Co$_4$Si (I4/m, #87) by r2SCAN → volume 10.8 Å³ per atom
Ga$_3$AsSe$_3$Te$_3$ (R3m, #160) by rVV10 → volume 25.8 Å³ per atom
CaSrBiAsO$_6$ (R3, #146) by PET-MAD-S 1.6 (machine-learned potential) → volume 13.3 Å³ per atom
CdAl$_4$P$_4$Te (R3m, #160) by PBEsol → volume 22.6 Å³ per atom
SrZnAl$_2$O$_5$ (C2, #5) by r2SCAN → volume 12.1 Å³ per atom
SrCd$_5$ (P6/mmm, #191) by LDA → volume 22.5 Å³ per atom
Hf2WTiSi4 (Pmm2) by r2SCAN → volume 16.3 Å³ per atom
YScNb2Ge2 (P4mm) by SCAN → volume 20.1 Å³ per atom